Calculations on tetragonal MgSm3Y2 (space group P4/mmm) with SevenNet-l3i5 (machine-learned potential) (remark: without LO-TO splitting) yield a highest zone-center phonon of 167 cm⁻¹.

With PET-MAD-S 1.6 (machine-learned potential), we obtain for WMo3 (space group Cmmm) (remark: without LO-TO splitting) a highest zone-center phonon of 219 cm⁻¹.

With r2SCAN, we obtain for tetragonal MgAu5As (space group P4/mmm) (constrained to the MgPt5As lattice) (remark: without LO-TO splitting) a highest zone-center phonon of 296 cm⁻¹.

Calculations on Sc6RhP2 (space group P-62m) with PBEsol (remark: without LO-TO splitting) yield a highest zone-center phonon of 289 cm⁻¹.

Calculations on tetragonal LiZn2GaSe4 (space group I-42m) with HSE06 (remark: without LO-TO splitting) yield a highest zone-center phonon of 353 cm⁻¹.

With PBEsol, we obtain for K3VO4 (space group I-42m) (remark: without LO-TO splitting) a highest zone-center phonon of 813 cm⁻¹.

Calculations on trigonal TaWSe2Te2 (space group P3m1) (under biaxial strain of -1% in the (0001) plane) with r2SCAN+rVV10 (remark: without LO-TO splitting) yield a highest zone-center phonon of 277 cm⁻¹.

Calculations on tetragonal Hf4AlPb (space group I422) with PBEsol (remark: without LO-TO splitting) yield a highest zone-center phonon of 369 cm⁻¹.